Calculated properties

crystal; symmetry; theory; density ρ [g/cm3]; E_compound − E_competing phases [meV atom⁻¹]; energy of cohesion [eV/atom]
Li3YSb2; P-3m1; r2SCAN+rVV10; 4.64; -19; 3.44